Computed values

When substitutional iron on the indium site (Fe_In) in zinc-blende InSb in F-43m is calculated with HSE06 hybrid DFT (remark: this charge state isn't settled), the closest iron–antimony distance, charge state -1 is 2.67 Å and the off-centre displacement of the Fe atom at charge -1 is 0.08 Å.
When Fe on Ga's site in zinc-blende GaSb in F-43m is calculated with DD-RSH-CAM, the closest iron–antimony distance, charge state 0 is 2.66 Å, the off-centre displacement of the Fe atom at charge 0 is 0.11 Å, the closest iron–antimony distance, charge state -1 is 2.66 Å and the off-centre displacement of the Fe atom at charge -1 is 0.08 Å.